Formula & Symmetry & System & Functional & Remark & Result \\
\hline
Mo(110) surface with a 1/2 ML (2×1) oxygen overlayer in threefold sites & - & F atom (bonded to 3 Mo of the surface) of reacted SiF4 (split into F3Si (on O) and F (on Mo)), coverage 0.89 per nm² & r²SCAN ΔSCF on r²SCAN+rVV10 geometries & not checked against measurements; other products may be lower & F 1s core-level shift (CLS) from F bound to Si in gas-phase SiF$_{4}$ after conversion to the vacuum scale by adding the adsorbate-free surface's work function -5.10 eV; F 1s XPS shift due to initial-state effects, relative to Si-bound F in SiF$_{4}$ vapor, after adding the work function of the surface without adsorbate -0.38 eV; electronic relaxation part of the work-function-corrected fluorine 1s XPS shift vs. F attached to Si in SiF$_{4}$ vapour (Φ of the adsorbate-free surface added) -4.72 eV \\
the gas-phase reaction GeH3Et → GeH2Et + H & - & - & r²SCAN-D4//PBE0-D3(BJ) & - & reaction enthalpy for bond cleavage at 298 K 343.5 kJ mol⁻¹ \\
La2PBr2 & P-3m1 & r2SCAN structure & r²SCAN with spin–orbit coupling & without dispersion, so weakly bound layers or chains may lie too far apart & mean Fermi velocity v$_{F}$ 5.45 ×10⁵ m/s \\
AlB2-type vanadium diboride & - & (11-20) top surface, current in that plane and perpendicular to [0001], single crystal with fully diffuse surfaces & r²SCAN + a Boltzmann size-effect model & not checked against measurements; its bulk resistivity comes from a calculation that missed its lab check & electrical resistivity at T = 295 K for a square cross-section interconnect line with 5 nm width 26.2 micro-ohm cm; electrical resistivity at T = 295 K for a square cross-section interconnect line with 10 nm width 17.4 micro-ohm cm; electrical resistivity at T = 295 K for a square cross-section interconnect line with 20 nm width 12.9 micro-ohm cm \\
gas-phase reaction of RhH(CO)$_{3}$ with SiH$_{4}$ giving the oxidative-addition product RhH$_{2}$(SiH$_{3}$)(CO)$_{3}$ & - & - & ωB97X-D3(BJ) & - & Hirshfeld charge of Rh in the first reactant 0.07 e; internuclear distance of the reacting Si–H bond in the second reactant 1.48 angstrom; BO_Mayer(Si–H) of the reacting bond in reactant 2 0.96; Hirshfeld charge of the silicon atom in the second reactant 0.29 e \\
Sc$_{3}$RhC$_{4}$ & Immm & r2SCAN structure, axes a < b < c & HSE06 + Boltzmann transport with a constant mean free path & the same calculation in r2SCAN missed its lab check; the lattice has imaginary phonons at 295 K in one or more functionals; a component's sign depends on the scattering that is assumed; so anisotropic that a polycrystal's value can lie far from the mean & ordinary Hall coefficient R$_{0}$ at 295 K in a weak field parallel to a (negative for electron-like carriers) -4.32 ×10⁻¹⁰ m³/C; initial slope dρ_H/dB of the ordinary Hall resistivity for B ∥ b at 295 K (negative if electron-like) 6.12 ×10⁻¹⁰ m³/C; R$_{H}$ (ordinary, B → 0, B ∥ c, T = 295 K, negative if electron-like) 2.93 ×10⁻¹⁰ m³/C; directionally averaged low-field Hall coefficient R$_{0}$ at T = 295 K 1.57 ×10⁻¹⁰ m³/C \\
OH-terminated amorphous SiO$_{2}$ (4.1 OH nm⁻²) & - & reaction [C4H10O3P]* + Mo(cht)(CO)3 → [C4H10O3P]Mo(cht)(CO)2* + CO (Mo(cht)(CO)3 = tricarbonyl(cycloheptatriene)molybdenum) at a full inhibitor layer of butylphosphonic acid (bound by BuPO3H2 + OH* → PC4H10O3* + H2O; 3.4 per nm²), less one molecule per cell,, 1.45 nm² cell, gas at 10 Pa & transition-state theory on optB88-vdW//r²SCAN+rVV10 & not checked against measurements; an unconfirmed saddle; one patch of a glass that a learned potential made; the slab has a lower form; with estimated vibrations & Arrhenius parameter E$_{a}$ for the rate constant from the adsorbed state at 250 °C 1.30 eV; log10 of the rate constant from the adsorbed state in s⁻¹ at 250 °C 0.7; log10(k$_{rev}$/s⁻¹) at 250 °C 9.2; base-10 logarithm of the reactive sticking coefficient, 250 °C -8.4 \\
bare (100) face of Si with tilted dimers in p(2×2) periodicity & - & one impact of a neutral 25 eV Ar atom, incident along the normal, aimed at a point 0.1 Å from the highest Si atom, on a line that passes 0.10 Å from Si at the top and 1.82 Å from Si 1.4 Å below the top, slab at 0 K, depths below the host's highest atom, negative above it & r²SCAN molecular dynamics & one trajectory, not a mean & net potential-energy increase ΔE$_{p}$ after 425.1 fs 10.96 eV \\
boron carbide (B$_{4}$C) & Cm & Mo$_{\mathrm{i}}$ & r²SCAN & the spin is unsure; a lower state may be missing & Mo site-projected magnetic moment inside the PAW augmentation sphere, defect charge -1 0.34 Bohr magnetons \\
CH$_{2}$(ads) → CH(ads) + H(ads) on the Ir(211) surface & - & - & RPBE//rev-vdW-DF2 & not checked against measurements & reaction energy for separately adsorbed reactants and products -0.27 eV \\
transition state in the aqueous cleavage of the In-N bond of In(OH)2(H2O)-NHIn(OH)2(H2O) (a cluster model of InN) by OH⁻ & - & 3 further explicit waters, etchant at 1 mol/L, hydrolysis; at this point: In-N breaks & ωB97M-V/SMD//B3LYP-D4 & - & Wiberg bond order between the central In and the leaving N 0.09; partial charge on the central In from IAO population analysis 1.57 e; IAO charge on the leaving N -1.03 e \\
Σ13 (111) twist grain boundary in fcc Al & - & - & r²SCAN & not checked against measurements & ideal fracture energy referenced to plain, relaxed crystal surfaces 1.55 J/m²; ideal brittle fracture energy of the perfect lattice on the GB planes 1.87 J/m² \\